r2SCAN+rVV10 gives the reaction Cu* + 2 Cl* + 2 CH3OH(g) → Cu vacancy + Cu(OCH3)2(g) + 2 HCl(g) at a top Cu atom (originally bonded to 4 Cl) on (001) facet of CuCl₂ (1.67 nm² slab cell) (remark: this method missed its lab check on which materials etch; a lower magnetic state may exist) a total reaction energy per atom removed of 4.92 eV.
B2GP-PLYP-D3(BJ)//ωB97X-D3(BJ) predicts that gaseous RhMeCl2 (name: dichloro(methyl)rhodium) (remark: not checked against measurements) has a VDE (anion) of 3.57 eV.
r2SCAN+rVV10+SOC predicts that boron atom replacing selenium in a free-standing InSe monolayer (remark: such values missed their lab check) has a (0/-1) level relative to the valence band maximum of 1.13 eV, a (0/-1) level's depth below the conduction band minimum of 0.92 eV and a defect level ε(0/-1) with respect to the vacuum level of -5.11 eV.
TASK gives cubic MgCu₄In in F4̄3m, no. 216 (remark: not checked against measurements) a total Fermi surface area, summed over both spins of 34.7 Å⁻², an average Fermi velocity of 8.59 ×10⁵ m/s and a density of states at the Fermi level of 0.414 states/(eV atom).
r2SCAN molecular dynamics predicts that the recoil ejection of F from the surface of fluorinated monoclinic ZrO2(001), with 7.5 bridging F per nm² (T = 0 K, cell area A = 1.07 nm², E_recoil = 8.43 eV, outward and ⊥ surface, outermost F bound to 2 substrate Zr atoms, single trajectory) (remark: the fragment may still share charge with the slab where its flight was stopped) has a pull-back force on F at 5.94 fs of 3.00 eV/Å, a pull-back force on F at 12.47 fs of 2.98 eV/Å, a pull-back force on F at 18.62 fs of 2.42 eV/Å, a pull-back force on F at 27.01 fs of 1.75 eV/Å, a pull-back force on F at 36.57 fs of 1.09 eV/Å and a pull-back force on F at 45.35 fs of 0.61 eV/Å.
r2SCAN predicts that Cl substituting for Si at the coherent interface of C54 TiSi2(001) with O-terminated α-quartz SiO2(0001) (most stable site, one solute atom per 0.59 nm², matched at 1:1 surface cells, rotated by 0.1°, SiO2 strained by -2.9% and -3.4%, with a the shortest axis and c the longest) (remark: an idealized interface, with no sites tried inside the SiO2) has a minimum Cl-Ti distance from the solute of 2.62 Å, a minimum Cl-Si distance from the solute of 2.95 Å, a minimum Cl-O distance from the solute of 3.11 Å, a net Bader charge of the Cl solute of -0.73 e and a V_Vor(Cl solute) of 20.5 Å³.
transition-state theory on optB88-vdW//r2SCAN+rVV10 gives the reaction Hf(NMe2)4 → C8H23HfN4* + H* (by C-H scission, on the surface's metal atoms; Hf(NMe2)4 = tetrakis(dimethylamido)hafnium) at a full inhibitor layer of acetic acid (bound by AcOH → C2H3O2* + ½ H2; 5.6 per nm²) on clean TiN (100) facet (supercell area 1.78 nm², p_gas = 10 Pa) (remark: not checked against measurements; from a constrained structure, not a true saddle; its electronic state is in doubt; with estimated vibrations) an Arrhenius activation energy of the reaction from the adsorbed state at 250 °C of 2.94 eV and a log10 of the rate constant from the adsorbed state in s⁻¹ at 250 °C of -20.6.
r2SCAN gives an O atom (bonded to 1 In, 1 Ga and 2 Zn at 1.87 to 2.31 Å) in amorphous In-Ga-Zn oxide (In:Ga:Zn = 3:1:1) (defect-free, quenched sample 3) (remark: such values missed their lab check; a learned potential made the glass) a ¹⁷O quadrupole coupling C_Q (eQV_zz/h) of 3.56 MHz and a quadrupolar asymmetry parameter ηQ of 0.33.
r2SCAN+rVV10 gives pseudomorphic Co on graphene (3 monolayers) a WF of 5.05 eV, a shortest interfacial bond length to substrate C of 2.16 Å, an atoms-in-molecules (AIM) charge per atom of the first layer of 0.11 e, an absolute Hirshfeld spin moment per atom of the top layer of 1.79 Bohr magnetons and an Ed − EF of the surface layer of -1.63 eV.
r2SCAN-D4//ωB97X-D3(BJ) gives the removal of one iodine atom from an isolated TaO₂I molecule to leave TaO₂ (remark: not checked against measurements) a bond cleavage energy at 0 K of 3.19 eV.
transition-state theory on ωB97M-V//PBE0-D3(BJ) predicts that the gas-phase reaction Mo(OMe)5 → MoH(OMe)4 + HCHO (remark: not checked against measurements; the saddle lies below the separated products) has a log10 k_uni (s⁻¹) in the high-pressure limit at 200 °C of -7.4, a log10 k_uni (s⁻¹) in the high-pressure limit at 300 °C of -3.8 and a log10 k_uni (s⁻¹) in the high-pressure limit at 400 °C of -1.3.
optB88-vdW//rev-vdW-DF2 predicts that the reaction TaH3(Cp)* → TaH2(Cp)* + H* on N-terminated ε-TaN(10-11) (remark: this method puts whole depositions too far uphill) has a ΔrE for separately adsorbed species of -0.51 eV.